Simulation summary

Task: estimate the HSE06+SOC result for electrons in RbSrPO4 (space group No. 62).
Answer: Seebeck coefficient at 900 K and a carrier concentration of 1e+18 cm⁻³ -531 μV/K, Seebeck coefficient at 900 K and a carrier concentration of 1e+19 cm⁻³ -334 μV/K and Seebeck coefficient at 900 K and a carrier concentration of 1e+20 cm⁻³ -153 μV/K